DFT results

| Formula | Case | Theory | Remark | Result |
|---|---|---|---|---|
| monoclinic (P21/c) ZrO2 with V on 12.5% of the cation sites and N on 6.25% of the anion sites | stress-free, one quasi-random Zr28V4O60N4 cell | HSE06 on r²SCAN+rVV10 geometries | not checked against measurements; the polar phase is strongly distorted; a more distorted form of the stress-free polar phase is lower | E_HOMO − E_HOMO(polar Pca2_1 phase), anion-aligned -0.02 eV; ΔE_C relative to the polar Pca21 phase (aligned at the anions) -0.05 eV |
| adsorbed Zn cluster of size n = 6 on Rh(111) | unreacted with the surface | PBEsol | the same calculation in r2SCAN+rVV10 missed its lab check; a larger cell may hold a lower, longer shape | total energy difference, heaped or upright configuration minus flat-lying configuration 0.97 eV |